First-principles data

With DFT (PBEsol), we obtain for Ti2Ir2CoCuAl2 (space group P-4m2) (spins up-up-down) a density of states within about 0.4 eV of the Fermi level of 0.579 states/eV per atom, a spin polarisation near the Fermi level of 5.98 %, a largest spin moment on one atom of 0.998 μB and an energy relative to the parallel start of 19.44 meV per Co atom. With DFT (PBEsol), we obtain for EuCoZn3 (space group Pm-3m) (at 15 GPa) a magnetic moment of 1.36 μB per atom. Calculations on Mn1 Zn1 (space group P4/mmm, #123) with r2SCAN+SOC yield a calculated band gap of 0.00 eV. With DFT (PBEsol), we obtain for Ge1 Se2 Sr1 (space group Pmc2$_1$, #26) (remark: doubtful) a hole mass (harmonic mean over directions) of 0.311 m_e. With DFT-LDA, we obtain for Hf1 Mg1 Te4 Tl2 (space group P4/nbm, #125) an electron effective mass of 0.39 electron masses. Calculations on Bi1 In1 S2 (space group R-3m, #166) (biaxial ε$_∥$ = +1.6%, (0001) plane) with DFT (r2SCAN) yield a volume of 26.5 Å³ per atom. Calculations on Ge1 Ir4 Si1 (space group Pmn2$_1$, #31) (shear strain of +5.4% between the [100] and [001] directions) with v2-sregTM yield a density of states within about 0.4 eV of the Fermi level of 0.507 states/eV per atom. Calculations on 1T-VTe$_2$ (space group P-3m1, #164) (uniaxial strain ε = +1% along [0001]) with rev-vdW-DF2 yield a lattice constant a of 3.609 Å, a lattice constant c of 6.616 Å, a density of 6.813 g/cm³, a mean distance to the nearest neighbour of 2.695 Å, a shortest distance from Te to its first shell of neighbours of 2.695 Å and a longest distance from Te to its first shell of neighbours of 2.695 Å. Experimentally, unstrained VTe2 (CdI2 type, P-3m1) has a = 3.689, c = 6.405 Å. With DFT (PBEsol), we obtain for Mg1 Na1 Sb1 (space group P4/nmm, #129) (+2% [110] uniaxial strain, lateral dimensions fixed) (remark: doubtful) a static dielectric constant of 18.1. With MACE-MPA-0 (machine-learned potential), we obtain for Co1 Nb1 Ru3 Ta3 (space group Amm2, #38) (remark: without LO-TO splitting) a highest zone-center phonon of 211 cm⁻¹. With DFT (PBEsol), we obtain for Zr2TiCo2Si3 (space group Cmc21) (+2% biaxial strain in the (001) plane, other dimensions held) a density of states within about 0.4 eV of the Fermi level of 0.806 states/eV per atom, an energy relative to the unstrained cell of 14.41 meV/atom and a mean in-plane stress, positive in tension of 7.593 GPa. Calculations on Mn1 Pb1 Sr1 (space group P4/nmm, #129) (lattice parameters set to SrMnGe values) with HISS yield a density of states within about 0.2 eV of the Fermi level of 0.403 states/eV per atom, a spin polarisation near the Fermi level of -33.96 % and a largest spin moment on one atom of 4.273 μB. With DFT (PBEsol), we obtain for H6 Li1 Na2 V1 (space group Fm-3m, #225) a magnetic moment of 0.20 μB per atom. Calculations on Cd3Hg2Se4Te (space group Imm2) with DFT (PBEsol) yield a bulk modulus of 49 GPa. Calculations on Ir1 Pd2 (space group I4/mmm, #139) (lattice parameters set to CoPd$_2$ values) with DFT (PBEsol) yield a bulk modulus of 377 GPa. With DFT (PBEsol), we obtain for I5 Li1 Na4 (space group R-3m, #166) (biaxial ε$_∥$ = +1%, (11-20) plane) a volume of 31.8 Å³ per atom.